Computed values

We ran SOGGA11 on SrCa2O3 (space group P-3m1) (at 4 GPa) and found that its average volume per atom is 15.0 Å³ per atom.
When BeSiN2 (space group I-42d) is calculated with GGA-PBEsol, the enthalpy of formation is -1.30 eV/atom.